ωB97M-V//ωB97X-D3(BJ) gives the gas-phase dissociation RhCp(CO) → RhCp + CO (remark: not checked against measurements; unsure, as CCSD(T) disagrees; a ground state's spin is unsure) a bond dissociation energy at 0 K of 1.69 eV.
B2GP-PLYP-D3(BJ)//ωB97X-D3(BJ) predicts that the gas-phase dissociation 1,4-C6H4F2 → C6H3F2 (SMILES Fc1[c]cc(F)cc1) + H (parent molecule: 1,4-difluorobenzene) (remark: not checked against measurements) has a bond dissociation energy at 0 K of 4.91 eV.
PBE0-D3(BJ)//ωB97X-D3(BJ) predicts that the gas-phase dissociation Nb(O)H → NbH + O (remark: not checked against measurements) has a bond dissociation energy at 0 K of 7.36 eV.
r2SCAN-D4//ωB97X-D3(BJ) gives F atom loss from gaseous IrOF3 to form IrOF2 (remark: not checked against measurements) a bond dissociation energy at 0 K of 3.21 eV.
B2GP-PLYP-D3(BJ)//ωB97X-D3(BJ) gives the gas-phase dissociation Ru(allyl)Br(CO)3 → Ru(allyl)(CO)3 + Br (remark: not checked against measurements) a bond dissociation energy at 0 K of 3.02 eV.
B2GP-PLYP-D3(BJ)//ωB97X-D3(BJ) predicts that the gas-phase dissociation Rh(Me-amd)(cod) → Rh(cod) + Me-amd (Me-amd: N,N'-dimethylacetamidinato, cod: 1,5-cyclooctadiene) (remark: not checked against measurements) has a bond dissociation energy at 0 K of 4.14 eV.
ωB97M-V//ωB97X-D3(BJ) predicts that vapor-phase HfCl3(OAc) splitting into neutral HfCl3 and OAc fragments (remark: not checked against measurements) has a bond dissociation energy at 0 K of 5.77 eV.
r2SCAN-D4//ωB97X-D3(BJ) predicts that the gas-phase dissociation PH2(NMe2) → PH2 + NMe2 (remark: not checked against measurements) has a bond dissociation energy at 0 K of 2.47 eV.
r2SCAN-D4//ωB97X-D3(BJ) predicts that Br atom loss from gaseous TeO2Br to form TeO2 (remark: not checked against measurements) has a bond dissociation energy at 0 K of 1.07 eV.
PBE0-D3(BJ)//ωB97X-D3(BJ) gives the gas-phase dissociation InMe2I → InMeI + CH3 (remark: not checked against measurements) a bond dissociation energy at 0 K of 2.52 eV.
r2SCAN-D4//ωB97X-D3(BJ) gives H atom loss from gaseous SiH3O to form Si(O)H2 (parent molecule: siloxy radical) (remark: not checked against measurements) a bond dissociation energy at 0 K of 1.39 eV.
ωB97M-V//ωB97X-D3(BJ) predicts that the gas-phase dissociation TiCp(NH2)2 → Ti(NH2)2 + Cp (remark: not checked against measurements) has a bond dissociation energy at 0 K of 4.21 eV.
B2GP-PLYP-D3(BJ)//ωB97X-D3(BJ) gives the gas-phase dissociation GaMe3(OH2) → GaMe2(OH2) + CH3 (remark: not checked against measurements) a bond dissociation energy at 0 K of 3.26 eV.
ωB97M-V//ωB97X-D3(BJ) predicts that H atom loss from gaseous GeH2F to form GeHF (remark: not checked against measurements) has a bond dissociation energy at 0 K of 1.77 eV.
CCSD(T)//ωB97X-D3(BJ) predicts that vapor-phase Al(NCO)3 splitting into neutral Al(NCO)2 and NCO fragments (remark: not checked against measurements) has a bond dissociation energy at 0 K of 5.35 eV.
r2SCAN-D4//ωB97X-D3(BJ) predicts that the gas-phase dissociation W(CF3)F5 → W(CF3)F4 + F (remark: not checked against measurements) has a bond dissociation energy at 0 K of 4.75 eV.
PBE0-D3(BJ)//ωB97X-D3(BJ) predicts that Cl atom loss from gaseous WCl5(C2H4) to form WCl4(C2H4) (remark: not checked against measurements; a ground state's spin is unsure) has a bond dissociation energy at 0 K of 2.49 eV.
B2GP-PLYP-D3(BJ)//ωB97X-D3(BJ) predicts that the gas-phase dissociation CH3C≡CH → CH2C≡CH + H (parent molecule: propyne) (remark: not checked against measurements) has a bond dissociation energy at 0 K of 3.82 eV.
PBE0-D3(BJ)//ωB97X-D3(BJ) predicts that the gas-phase dissociation Me2CO → CH3CO + CH3 (parent molecule: acetone) (remark: not checked against measurements) has a bond dissociation energy at 0 K of 3.52 eV.
ωB97M-V//ωB97X-D3(BJ) predicts that Cl atom loss from gaseous RhFCl to form RhF (remark: not checked against measurements) has a bond dissociation energy at 0 K of 3.42 eV.
r2SCAN-D4//ωB97X-D3(BJ) gives the gas-phase dissociation MoCl5(OMe2) → MoCl4(OMe2) + Cl (remark: not checked against measurements) a bond dissociation energy at 0 K of 2.06 eV.
ωB97M-V//ωB97X-D3(BJ) gives Cl atom loss from gaseous SnCl2(NH3) to form SnCl(NH3) (remark: not checked against measurements) a bond dissociation energy at 0 K of 4.17 eV.
ωB97M-V//ωB97X-D3(BJ) gives the gas-phase dissociation InF3(OMe2) → InF2(OMe2) + F (remark: not checked against measurements) a bond dissociation energy at 0 K of 4.72 eV.
ωB97M-V//ωB97X-D3(BJ) gives the gas-phase dissociation MoCp2H2 → MoCpH2 + Cp (remark: not checked against measurements) a bond dissociation energy at 0 K of 4.89 eV.
PBE0-D3(BJ)//ωB97X-D3(BJ) gives the gas-phase dissociation Ti(NMe2) → Ti + NMe2 (remark: not checked against measurements; a ground state's spin is unsure) a bond dissociation energy at 0 K of 3.10 eV.
r2SCAN-D4//ωB97X-D3(BJ) predicts that the gas-phase dissociation GaMe(NH2)2 → GaMe(NH2) + NH2 (remark: not checked against measurements) has a bond dissociation energy at 0 K of 3.65 eV.
PBE0-D3(BJ)//ωB97X-D3(BJ) gives the gas-phase dissociation ClNO2 → ClNO + O (remark: not checked against measurements) a bond dissociation energy at 0 K of 3.20 eV.
r2SCAN-D4//ωB97X-D3(BJ) gives vapor-phase SiF3(OAc) splitting into neutral SiF3 and OAc fragments (remark: not checked against measurements) a bond dissociation energy at 0 K of 4.90 eV.
PBE0-D3(BJ)//ωB97X-D3(BJ) gives the gas-phase fragmentation of Ag(PF3) into atomic silver and PF3 (remark: not checked against measurements) a bond dissociation energy at 0 K of 0.13 eV.
PBE0-D3(BJ)//ωB97X-D3(BJ) gives the gas-phase dissociation Si(iPr)Cl3 → Si(iPr)Cl2 + Cl (remark: not checked against measurements) a bond dissociation energy at 0 K of 4.69 eV.
B2GP-PLYP-D3(BJ)//ωB97X-D3(BJ) predicts that the gas-phase dissociation InMeF2 → InF2 + CH3 (remark: not checked against measurements) has a bond dissociation energy at 0 K of 2.67 eV.
r2SCAN-D4//ωB97X-D3(BJ) predicts that vapor-phase SiH3(OH) splitting into neutral SiH3 and OH fragments (remark: not checked against measurements) has a bond dissociation energy at 0 K of 4.98 eV.